Computed values

* InGaZnO4 with an amorphous structure, O atom (bonded to 1 In, 1 Ga and 1 Zn; to 1 In, 1 Ga and 2 Zn without the defect; 2.05 Å from the defect) at an O vacancy (charge 0; the missing O was bonded to 2 In, 1 Ga and 1 Zn; nearest metals In at 1.9 Å, Zn at 2.0 Å, Ga at 2.0 Å, In at 2.1 Å and Zn at 3.3 Å): DFT-r2SCAN (remark: such values missed their lab check; a learned potential made the glass) ¹⁷O quadrupolar coupling constant C_Q 5.05 MHz, quadrupole asymmetry parameter η 0.56